First-principles data

crystal, space group, system, method, remark, result
MgSn2, R32, "Zn substituting for Mg, 1 in 8", LDA, doubtful: it includes the strain energy of another functional's geometry, energy of substitution 0.57 eV
SnAuAg, No. 216, -, SevenNet-l3i5 (machine-learned potential), -, bulk modulus B0 66 GPa
Cu2Co5(11-20) surface, No. 166, 6.2 Å film, PBEsol, -, vacuum work function 4.58 eV
Ga2AlInP2Sb2, No. 1, -, HLE16, -, electron effective mass 0.08 m0
NiPdLaSb2, No. 129, -, r2SCAN, -, volume per atom 21.4 Å³ per atom
anticotunnite dilithium oxide(010) surface, -, 6.2 Å film, PBEsol+D3, -, VBM depth below vacuum 3.83 eV
Sc6GeTe3S2, No. 5, -, r2SCAN+SOC, -, DOS near EF (about ±0.4 eV) 0.488 states/eV per atom
Al6TiSc, No. 123, "Al_Ti^{0}, 64-atom cell, from the pure elements", r2SCAN+D3(BJ)-ATM, -, E_form 2.13 eV
Hf2Se3Te, No. 6, "O_i^{0}, 24-atom cell", rVV10, -, DOS near EF (about ±0.4 eV) 0.092 states/eV per atom
Cu2Au4Ag4Mn, No. 8, -, vdW-DF2, doubtful: it includes the strain energy of another functional's geometry, "energy of mixing ΔE_mix (reference states: MnAu8Cu2 and MnAg8Cu2, both in space group C2/m) -35.13 meV per atom"
Zn2Ni3La, No. 63, -, HSE06, doubtful: it includes the strain energy of another functional's geometry, ΔEf -0.26 eV per atom
Cu2NiCo2, No. 166, -, vdW-DF2, -, magnetic moment per atom 0.77 μB per atom
SnHgYb(11-20) surface, No. 186, 7.2 Å film, HSE06, doubtful, conduction band minimum below the vacuum level 3.97 eV
tetragonal strontium iron rhenium oxide(100) surface, -, 8.3 Å film, r2SCAN, doubtful, conduction band minimum below the vacuum level 3.89 eV
Hg3Cd5S8, No. 156, "Te_S (site 3 of 8), 1 in 24", HSE06, doubtful, calculated maximum gap around the Fermi energy 1.012 eV
TaTi2B6, No. 162, "H_i^{0}, 27-atom cell", r2SCAN, -, maximum displacement of a host atom from its unrelaxed position 0.046 Å
MgCu2O3, Pmmn, "(010) surface, 9.3 Å film", r2SCAN, -, vacuum work function 5.44 eV
AgCuAl2Te4, I-42m, -, PBEsol+D3(BJ), -, electron effective mass 0.09 m0
RhKRb2Cl6, No. 164, "V_Cl^{0}, 30-atom cell, from the pure elements", r2SCAN+D3(BJ)-ATM, doubtful: it includes the strain energy of another functional's geometry, E_form 2.56 eV
WO3, P-421m, "neutral W vacancy, 32-atom cell, W-rich", r2SCAN, -, E_form 13.84 eV
TlGdSe2, No. 166, "Mg_Tl, 1 in 7", r2SCAN, -, net magnetic moment of the simulation cell (spin only) 50 μ_B; largest on-site spin moment 7.060 μ_B
TaSr2O4(100) surface, No. 139, 10.0 Å film, HSE06, doubtful: it includes the strain energy of another functional's geometry, specific surface energy 0.87 J/m^2
MnMoAs(110) surface, No. 216, 11.9 Å film, r2SCAN, doubtful, magnetic moment per atom 0.23 μB per atom
RhCuSiS4, No. 74, "Pb_Rh, 1 in 4", PBEsol, -, calculated maximum gap around the Fermi energy 0.379 eV; calculated energy gap between occupied and unoccupied states 0.000 eV
Hf4SSe6Te, No. 156, "I_Se (site 6 of 6), 1 in 24", r2SCAN+D3(BJ), -, a-axis lattice constant 3.760 Å; c-axis length 25.21 Å; average distance from the dopant site to its 3 nearest neighbors 2.953 Å; change in average atomic volume 0.846 %
HfNb2CN2, I4mm, "P substituting for C, 1 in 5", HSE06, -, energy of substitution 1.58 eV
K2AgVS4, C2/c, "neutral K-on-Ag antisite, 32-atom cell, from the pure elements", r2SCAN, -, E_form -1.17 eV
RuSr2NaO6, No. 14, "Na_Ru^{0}, 40-atom cell, from the pure elements", PBEsol, -, E_form 8.64 eV
ScY4La4(001) surface, No. 139, 7.6 Å film, HSE06, -, calculated energy gap 0.00 eV
SnPbSSe, No. 11, -, r2SCAN, -, a-axis lattice constant 7.415 Å; lattice parameter b 4.248 Å; c-axis length 7.481 Å
W3MoS6Te2, P-6m2, "neutral Te vacancy, 36-atom cell", HSE06, doubtful, calculated energy gap between occupied and unoccupied states 0.154 eV
Al2CaTe4, No. 66, "Ge_Al, 1 in 12", PET-MAD-S 1.6 (machine-learned potential), -, energy of substitution 1.60 eV